otherwise H-covered Si(110), band of the Si-H stretch of SiH2 bonded to Cl and Ge (2 modes per cell) at the reacting site before the step SiH2Cl* → SiH* + HCl(g) (at two bonded surface atoms (Ge-SiH2Cl and Ge-H)), 1.3 nm² cell / rev-vdW-DF2 / intensity-weighted mean harmonic frequency 2157 cm-1
zinc-blende InP (space group F-43m), vacancy of In next to interstitial H, charge -2, C3v symmetry, local vibrational mode: the highest of 3, mainly a stretch of P-H / PBEsol at r2SCAN's lattice / ω_harm (64-site cell, 1 k-point) 2227 cm-1
Ge(100)-(2×1) with coadsorbed OH and H (one pair per dimer, all OH along one edge of the dimer row), band of the Ge-O stretch of OH bonded to Ge and Hf (one mode per cell) at the reacting site after the step O-H* + HfCl4 → O-HfCl3* + HCl, 1.3 nm² cell / r2SCAN+rVV10 (remark: the product may have lower forms) / harm. freq. 503 cm-1 / harmonic band position after H → D exchange 500 cm-1
β-Si3N4(0001) with NH2 and NH coverages of 6.0 and 6.0 nm⁻², band of the symmetric N-H stretch of hydrogen-bonded NH2 bonded to N (one mode per cell) at the reacting site after the step N-MoF5* + N2H4 → N-MoF4(NHNH2)* + HF (earlier: MoF6 binds at N-H and loses F as HF; one surface proton had also moved), 1.5 nm² cell / PBEsol (remark: such values missed their lab check in r2SCAN+rVV10; the product may have lower forms) / harm. freq. 3286 cm-1
amorphous SiO2 with 4.1 OH per nm², band of the O-H stretch of hydrogen-bonded OH bonded to Si (the highest in wavenumber of 3 such; one mode per cell) at the reacting site after the step O-H* + Hf(NEtMe)4 → O-Hf(NEtMe)3* + HNEtMe, 1.5 nm² cell / r2SCAN+rVV10 (remark: such values missed their lab check in r2SCAN+rVV10; one small patch, and a learned potential made the glass; the product may have lower forms) / harm. freq. 3440 cm-1 / harmonic band position after H → D exchange 2505 cm-1
4H-SiC (space group #186), interstitial nitrogen atom neighboring phosphorus at the carbon position, 4H polytype, charge 0, C1 symmetry, local vibrational mode: the highest of 2 found about its light atoms, an asymmetric C-N-Si stretch / RPBE at r2SCAN's lattice / harm. freq. 1290 cm-1
baddeleyite-type HfO2, nitrogen at the oxygen position neighboring indium at the hafnium position, charge +3, at a 3-fold site of O, C1 symmetry, local vibrational mode: the 2nd highest of 2, an asymmetric O-N-O stretch / RPBE at r2SCAN's lattice (remark: its lab check passed, but had no case like this) / harm. freq. 890 cm-1
AlN(10-10) surface with each top-layer Al capped by one NH2 and each top-layer N by one H, band of the N-H stretch of NH bonded to Al and Mo (one mode per cell) at the reacting site after the step N-H* + MoO2Cl2 → N-MoO2Cl* + HCl, 0.9 nm² cell / PBEsol (remark: the product may have lower forms) / harm. freq. 3335 cm-1
surface-hydroxylated α-Al2O3(0001) with bridge-bonded OH at an areal density of 15.3 nm⁻², band of the Al-O stretch of OH bonded to two Al (mixed with the motion of the slab's own bonds; one mode per cell) at the reacting site after the step O-H* + SiCl4 → O-SiCl3* + HCl, 1.4 nm² cell / rev-vdW-DF2 (remark: such values missed their lab check in r2SCAN+rVV10; the product may have lower forms; less sure, as it couples to atoms that were held) / harm. freq. 668 cm-1
gaseous HN3, name: hydrazoic acid / ωB97X-D3(BJ) / harmonic vibrational wavenumber (mode 1 of 6, in increasing order) 552 cm-1 / harmonic vibrational wavenumber (mode 2 of 6, in increasing order) 634 cm-1 / harmonic vibrational wavenumber (mode 3 of 6, in increasing order) 1212 cm-1 / harmonic vibrational wavenumber (mode 4 of 6, in increasing order) 1322 cm-1 / harmonic vibrational wavenumber (mode 5 of 6, in increasing order) 2331 cm-1 / harmonic vibrational wavenumber (mode 6 of 6, in increasing order) 3532 cm-1
sphalerite (ZnS), interstitial hydrogen atom neighboring sodium at the zinc position, charge 0, C3v symmetry, local vibrational mode: the 3rd highest of 8, 2-fold degenerate / r²SCAN / harm. freq. 381 cm-1 / ω_harm (64-site cell, 1 k-point) 388 cm-1
monoclinic ZrO2 (space group #14), oxygen interstitial neighboring an interstitial hydrogen atom, charge +1, at a 3-fold site of O, C1 symmetry, local vibrational mode: the 3rd highest of 3, a bend or wag of H across its bond to O / r²SCAN / harm. freq. 895 cm-1